harmonic transition-state theory on r²SCAN+rVV10//rev-vdW-DF2 predicts that the reaction HfBr4* + SiH3* → HfBr3* + SiH3Br* on Si-terminated HfSi(210) (axes b < c < a) (remark: the same calculation in rev-vdW-DF2 missed its lab check on barriers; close to its periodic image, so may depend on the cell's size) has a log₁₀(k_−1/s⁻¹), reverse step, per site with θ = 1 for each reacting adsorbate, T = 300 °C of 2.5.

harmonic transition-state theory on optB88-vdW//rev-vdW-DF2 predicts that the dissociation of Mo(C6H6)2(NH3)* into Mo(C6H6)2* and NH3* on Mo/N-terminated β-Mo2N(001) (remark: the same calculation in rev-vdW-DF2 missed its lab check on barriers; an adsorbed state has a lower form, perhaps behind a barrier; the program warned about an electronic state; a lower minimum than the products' lies just after the saddle; no saddle, as the path falls straight to the products) has a log₁₀(k_−1/s⁻¹), reverse step, per site with θ = 1 for each reacting adsorbate, T = 300 °C of 13.1.

harmonic transition-state theory on RPBE//rev-vdW-DF2 predicts that the reaction SiH2I2* → SiHI2* + H* on Si-terminated NiSi2(111) precovered with 1.7 PF3 per nm² (1.15 nm² cell) (remark: an adsorbed state may be short-lived) has a log₁₀(k_−1/s⁻¹), reverse step, per site with θ = 1 for each reacting adsorbate, T = 300 °C of -0.6.

harmonic transition-state theory on RPBE//rev-vdW-DF2 gives the reaction Si3H8* → SiH3SiH2SiH2* + H* on Ni-terminated δ-Ni2Si(100) (axes b < a < c) precovered with 5.7 CO per nm² (A = 1.05 nm²) (remark: the layer rearranges into a higher form than its reference, and a lower one may exist) a log₁₀(k_−1/s⁻¹), reverse step, per site with θ = 1 for each reacting adsorbate, T = 300 °C of 10.8 and a log10 of the reactive sticking coefficient at 300 °C, neglecting site blocking by the layer of -4.8.

harmonic transition-state theory on RPBE//rev-vdW-DF2 predicts that the surface reaction MoF6(ads) + Si(CH3)3(ads) → MoF5(ads) + SiF(CH3)3(ads) on Mo(110) (remark: only an estimate, as no saddle converged; further bonds break past the saddle) has a log₁₀(k_−1/s⁻¹), reverse step, per site with θ = 1 for each reacting adsorbate, T = 300 °C of -4.3.

harmonic transition-state theory on rev-vdW-DF2 predicts that Si3H8* ⟶ SiH3SiH2* + SiH3* on Ni/Si-terminated NiSi(111) with an Cl areal density of 6.9 atoms per nm² (A = 1.16 nm²) (remark: this method missed its lab check on clean surfaces' barriers) has a log₁₀(k_−1/s⁻¹), reverse step, per site with θ = 1 for each reacting adsorbate, T = 300 °C of -10.3 and a log10 of the reactive sticking coefficient at 300 °C, neglecting site blocking by the layer of -18.8.

harmonic transition-state theory on RPBE//rev-vdW-DF2 predicts that the reaction SiH3Cl* → SiH2Cl* + H* on Si-terminated Mo3Si(110) precovered with 8.9 Si per nm² (1.35 nm² cell) has a log₁₀(k_−1/s⁻¹), reverse step, per site with θ = 1 for each reacting adsorbate, T = 300 °C of 4.4 and a log10 γ at 300 °C, γ = reaction probability per gas-surface collision of -8.5.

harmonic transition-state theory on r²SCAN+rVV10//rev-vdW-DF2 gives the reaction AlH(CH3)2* → AlH(CH3)* + CH3* on Al-terminated Al3Ta(110) precovered with 17.2 Al per nm² (1.4 nm² cell) (remark: the same calculation in rev-vdW-DF2 missed its lab check on clean surfaces' barriers; the surface itself rearranges; the barrier may be too high, as the path starts above the reactants' lowest state) a log₁₀(k_−1/s⁻¹), reverse step, per site with θ = 1 for each reacting adsorbate, T = 300 °C of 11.8.

harmonic transition-state theory on optB88-vdW//rev-vdW-DF2 predicts that the reaction IrO(Cp)* → IrO* + (Cp)* on Ir(100) (remark: the same calculation in rev-vdW-DF2 missed its lab check on barriers) has a log₁₀(k_−1/s⁻¹), reverse step, per site with θ = 1 for each reacting adsorbate, T = 300 °C of -1.7.

harmonic transition-state theory on r²SCAN+rVV10//rev-vdW-DF2 predicts that the reaction W((CH3)3CN)* → W(CH3C(CH2)(CH3)N)* + H* on W(110) (remark: the same calculation in rev-vdW-DF2 missed its lab check on barriers; the barrier may be too low, as DFT didn't follow the whole path) has a log₁₀(k_−1/s⁻¹), reverse step, per site with θ = 1 for each reacting adsorbate, T = 300 °C of 3.6.

harmonic transition-state theory on r²SCAN+rVV10//rev-vdW-DF2 predicts that the reaction Ru(Me-amd)2(CO)2* + O* → Ru(Me-amd)(CO)2* + CH3NC(CH3)(O)NCH3* on Ru(0001) (Me-amd: N,N'-dimethylacetamidinate) (remark: the same calculation in rev-vdW-DF2 missed its lab check on barriers; a ligand is bound by another atom than usual; the saddle is only one stage's, and another may be higher; the barrier may be far too high, as the path may not begin at the reactant's lowest pose; DFT didn't follow the whole path) has a log₁₀(k_−1/s⁻¹), reverse step, per site with θ = 1 for each reacting adsorbate, T = 300 °C of -2.3.

harmonic transition-state theory on rev-vdW-DF2 predicts that the elementary step Co(CO)2* → Co(CO)* + CO* on CoAl(110) (Al/Co termination) precovered with 5.5 AlCl per nm² (A = 0.91 nm²) (remark: this method missed its lab check on clean surfaces' barriers; no saddle, as the path falls straight to the products) has a log₁₀(k_−1/s⁻¹), reverse step, per site with θ = 1 for each reacting adsorbate, T = 300 °C of 9.6.

harmonic transition-state theory on optB88-vdW//rev-vdW-DF2 predicts that dissociation of Al(Me-amd)I2* into AlI2* and Me-amd* on Ni2Al3(10-11) with Al termination (Me-amd: N,N'-dimethylacetamidinate) (remark: the same calculation in rev-vdW-DF2 missed its lab check on barriers; only an estimate, as no saddle converged) has a log₁₀(k_−1/s⁻¹), reverse step, per site with θ = 1 for each reacting adsorbate, T = 300 °C of 1.6 and a log10 γ at 300 °C, γ = reaction probability per gas-surface collision of 0.0.

harmonic transition-state theory on rev-vdW-DF2 gives the reaction Si3H8* → SiH3SiHSiH3* + H* on Si-terminated IrSi(011) (axes b < a < c) precovered with 2.5 CH2CHCH2 per nm² (A = 1.57 nm²) (remark: this method missed its lab check on clean surfaces' barriers; the layer rearranges into a higher form than its reference, and a lower one may exist; an adsorbate has partly split) a log₁₀(k_−1/s⁻¹), reverse step, per site with θ = 1 for each reacting adsorbate, T = 300 °C of -5.3.

harmonic transition-state theory on optB88-vdW//rev-vdW-DF2 gives the surface reaction H2(ads) → 2 H(ads) on H-precovered tetragonal WSi2(112) (Si termination, 9.6 H/nm²) (A = 1.24 nm²) (remark: the same calculation in rev-vdW-DF2 missed its lab check on clean surfaces' barriers; the layer rearranges into a higher form than its reference, and a lower one may exist) a log₁₀(k_−1/s⁻¹), reverse step, per site with θ = 1 for each reacting adsorbate, T = 300 °C of 1.9.

harmonic transition-state theory on rev-vdW-DF2 predicts that the reaction Al(CH3)3* → Al(CH3)2* + CH3* on Al-terminated θ-CuAl2(001) precovered with 2.2 dmap per nm² (1.83 nm² cell, dmap: 1-dimethylamino-2-propoxide) (remark: this method missed its lab check on clean surfaces' barriers; the surface itself rearranges; the layer rearranges into a higher form than its reference, and a lower one may exist; getting through the layer probably has a higher barrier) has a log₁₀(k_−1/s⁻¹), reverse step, per site with θ = 1 for each reacting adsorbate, T = 300 °C of 7.4.

harmonic transition-state theory on rev-vdW-DF2 gives SiHSiH(ads) → 2 SiH(ads) on Rh(100) (remark: this method missed its lab check on barriers) a log₁₀(k_−1/s⁻¹), reverse step, per site with θ = 1 for each reacting adsorbate, T = 300 °C of 2.6.

harmonic transition-state theory on RPBE//rev-vdW-DF2 predicts that the surface reaction MoCl5* + SiI3* → MoCl4* + SiClI3* on an Si-terminated (10-11) slab of hexagonal MoSi2 (remark: the surface itself rearranges; the path may rise further; a much lower path may exist; only an estimate, as no saddle converged) has a log₁₀(k_−1/s⁻¹), reverse step, per site with θ = 1 for each reacting adsorbate, T = 300 °C of 0.8.

harmonic transition-state theory on r²SCAN+rVV10//rev-vdW-DF2 gives the reaction SiH3CH3* → SiH2CH3* + H* on Si-terminated TaSi2(10-12) precovered with 6.5 I per nm² (1.53 nm² cell) (remark: the same calculation in rev-vdW-DF2 missed its lab check on clean surfaces' barriers; an adsorbed state may be short-lived; the surface itself rearranges; the barrier may be far too high, as the path may not begin at the reactant's lowest pose; the layer rearranges into a higher form than its reference, and a lower one may exist; the search may have missed a lower arrangement of the layer; the barrier may be far too high, as the top wasn't joined to the reactant; getting through the layer probably has a higher barrier; no saddle, as the path falls straight to the products) a log₁₀(k_−1/s⁻¹), reverse step, per site with θ = 1 for each reacting adsorbate, T = 300 °C of 6.9.

harmonic transition-state theory on RPBE//rev-vdW-DF2 predicts that cyclo[CH2CH2CH2CH2CH2]* → cyclo[CH2CH2CH2CH2CH]* + H* on the Si-terminated (110) surface of Mo5Si3 has a log₁₀(k_−1/s⁻¹), reverse step, per site with θ = 1 for each reacting adsorbate, T = 300 °C of -0.4 and a log10 γ at 300 °C, γ = reaction probability per gas-surface collision of -18.5.

harmonic transition-state theory on r²SCAN+rVV10//rev-vdW-DF2 predicts that the reaction CoCp(CO)2* + O* → Co(cyclo[CCHCHCHCH])(CO)2* + OH* on Co(0001) (remark: the same calculation in rev-vdW-DF2 missed its lab check on barriers; a ligand is bound by another atom than usual; its magnetic state may differ from rev-vdW-DF2's; an adsorbate's ring lies on the surface, and has nearly left its metal) has a log₁₀(k_−1/s⁻¹), reverse step, per site with θ = 1 for each reacting adsorbate, T = 300 °C of 4.9.

harmonic transition-state theory on optB88-vdW//rev-vdW-DF2 gives dissociation of adsorbed Ti(CH3)Cl into Ti(CH3)* and Cl* on Al-terminated Al3Ti(110) bearing 5.7 Al(CH3) per nm² (A = 1.4 nm²) (remark: the same calculation in rev-vdW-DF2 missed its lab check on clean surfaces' barriers; an adsorbed state may be short-lived; the layer has a lower arrangement that the search missed; the barrier may be too high, as the path starts above the reactants' lowest state; the layer rearranges into a higher form than its reference, and a lower one may exist; the search may have missed a lower arrangement of the layer) a log₁₀(k_−1/s⁻¹), reverse step, per site with θ = 1 for each reacting adsorbate, T = 300 °C of 6.3.

harmonic transition-state theory on RPBE//rev-vdW-DF2 predicts that bond scission in SiH3Cl* yielding SiH2Cl* + H* on Si-terminated NbSi2(10-12) after adsorption of an additional 13.7 Si atoms nm⁻² (A = 1.53 nm²) (remark: the surface itself rearranges; the layer has a lower arrangement that the search missed) has a log₁₀(k_−1/s⁻¹), reverse step, per site with θ = 1 for each reacting adsorbate, T = 300 °C of -1.3.

harmonic transition-state theory on r²SCAN+rVV10//rev-vdW-DF2 gives SiH3CH3* dissociation to SiH2CH3* and H* on the Co/Si-terminated CoSi(100) surface at a preadsorbed Cl coverage of 8.5 nm⁻² (A = 1.17 nm²) (remark: the same calculation in rev-vdW-DF2 missed its lab check on clean surfaces' barriers; the surface itself rearranges; the layer rearranges into a higher form than its reference, and a lower one may exist; the energy of spin polarization is rev-vdW-DF2's; the slab's lower magnetic state isn't used) a log₁₀(k_−1/s⁻¹), reverse step, per site with θ = 1 for each reacting adsorbate, T = 300 °C of 6.4.

harmonic transition-state theory on rev-vdW-DF2 gives the reaction Si2H6* → SiH3SiH2* + H* on Si-terminated CoSi2(111) precovered with 1.8 PF3 per nm² (1.12 nm² cell) (remark: this method missed its lab check on clean surfaces' barriers; an adsorbed state may be short-lived; the barrier may be far too high, as the top wasn't joined to the reactant; no saddle, as the path falls straight to the products) a log₁₀(k_−1/s⁻¹), reverse step, per site with θ = 1 for each reacting adsorbate, T = 300 °C of 3.1.

harmonic transition-state theory on RPBE//rev-vdW-DF2 predicts that the reaction SiH2I2* → SiH2I* + I* on Si-terminated C54-TiSi2(111) precovered with 3.7 N(CH3)2 per nm² (1.36 nm² cell) (remark: the layer rearranges into a higher form than its reference, and a lower one may exist) has a log₁₀(k_−1/s⁻¹), reverse step, per site with θ = 1 for each reacting adsorbate, T = 300 °C of 4.7.

harmonic transition-state theory on rev-vdW-DF2 gives the surface reaction SiH2Cl2* → SiH2Cl* + Cl* on the (110) face of CsCl-type RuSi with mixed Ru–Si termination and 2.1 preadsorbed C(CH2)3 per nm² (0.97 nm² cell, tmm: trimethylenemethane) (remark: this method missed its lab check on clean surfaces' barriers; the barrier may be far too high, as the path may not begin at the reactant's lowest pose) a log₁₀(k_−1/s⁻¹), reverse step, per site with θ = 1 for each reacting adsorbate, T = 300 °C of 2.7 and a log10 of the reactive sticking coefficient at 300 °C, neglecting site blocking by the layer of 0.0.

harmonic transition-state theory on r²SCAN+rVV10//rev-vdW-DF2 predicts that surface decomposition of AlH(CH3)2Cl* to Al(CH3)2Cl* + H* on the Al termination of NiAl(100) (remark: the same calculation in rev-vdW-DF2 missed its lab check on barriers) has a log₁₀(k_−1/s⁻¹), reverse step, per site with θ = 1 for each reacting adsorbate, T = 300 °C of 5.9.

harmonic transition-state theory on RPBE//rev-vdW-DF2 predicts that the reaction AlH2(hfac)* → AlH2* + hfac* on Cu(111) (hfac: hexafluoroacetylacetonate) (remark: DFT didn't follow the whole path) has a log₁₀(k_−1/s⁻¹), reverse step, per site with θ = 1 for each reacting adsorbate, T = 300 °C of 12.5 and a log10 γ at 300 °C, γ = reaction probability per gas-surface collision of -19.6.

harmonic transition-state theory on r²SCAN+rVV10//rev-vdW-DF2 predicts that the elementary step BH2F* + * → BH2* + F* on Pt(111) (remark: the same calculation in rev-vdW-DF2 missed its lab check on barriers; only an estimate, as no saddle converged; a reactant or product has no intact minimum) has a log₁₀(k_−1/s⁻¹), reverse step, per site with θ = 1 for each reacting adsorbate, T = 300 °C of 11.9.

harmonic transition-state theory on r²SCAN+rVV10//rev-vdW-DF2 gives the reaction Ti(CH3)2Cp2* → Ti(CH3)Cp2* + CH3* on Si/Ti-terminated Ti5Si3(0001) (remark: the same calculation in rev-vdW-DF2 missed its lab check on barriers; run without spin, with rev-vdW-DF2's change with spin added; the program warned about an electronic state; an adsorbate's ring lies on the surface, and has nearly left its metal) a log₁₀(k_−1/s⁻¹), reverse step, per site with θ = 1 for each reacting adsorbate, T = 300 °C of -23.2.

harmonic transition-state theory on RPBE//rev-vdW-DF2 gives the reaction Cu(hfac)(cod)* → Cu(CF3C(O)CC(CF3)O)(cod)* + H* on Al/Cu-terminated η2-CuAl(001) (axes b < c < a) (cod: 1,5-cyclooctadiene, hfac: hexafluoroacetylacetonate) (remark: it probably has a faster way to split) a log₁₀(k_−1/s⁻¹), reverse step, per site with θ = 1 for each reacting adsorbate, T = 300 °C of -5.5 and a log10 γ at 300 °C, γ = reaction probability per gas-surface collision of -19.3.